First-principles data

Q: What does LDA give for a thin film exposing the (001) face of lead fluoride (PbF₃) (≈9 Å thick, F → Cl substitution at the outermost F sites)?
A: The IP is 8.06 eV.

Q: What does AM05 give for a neutral Na vacancy defect in trigonal Na₆OTe₂ (P-3m1) (relative to the pure elements, supercell of 27 atoms) (remark: doubtful: it includes the strain energy of another functional's geometry)?
A: The E_form is 2.15 eV.

Q: What does rVV10 give for a neutral Nb-on-Ir antisite (next to 11 Ir and 1 Nb) in tetragonal Nb-Ir compound NbIr₈ (I4/mmm) (27-atom host supercell)?
A: The mean density of states in a window of roughly ±0.4 eV centred on EF is 0.908 states/eV per atom.

Q: What does r2SCAN give for I substituting for Se (site 1 of 2) in Y4AsSe3 (Cmmm) (1 in 12)?
A: The mean density of states in a window of roughly ±0.4 eV centred on EF is 0.413 states/eV per atom.

Q: What does PET-OMat-S (machine-learned potential) give for rhombohedral Au-Cu-Ag-Sn compound Au₆CuAgSn₆ (R3)?
A: The speed of sound (shear waves, polycrystal) is 0.905 km/s and the Debye characteristic temperature from elastic data is 106.6 K.

Q: What does PBEsol give for Al3InAsSb3 (Cm)?
A: The Vickers hardness (empirical model) is 4.294 GPa, the aggregate compressional wave velocity VP is 4.493 km/s, the speed of sound (shear waves, polycrystal) is 2.491 km/s and the Debye characteristic temperature from elastic data is 269.5 K.

Q: What does PBEsol give for a neutral Cd vacancy in Ba2CdTe3 (Pnma) (48-atom cell, from the pure elements) (remark: doubtful)?
A: The E_form is 2.43 eV.

Q: What does r2SCAN give for monoclinic Pt-Ag compound Pt₂Ag₅ (C2/m)?
A: The mean density of states in a window of roughly ±0.2 eV centred on EF is 0.296 states/eV per atom.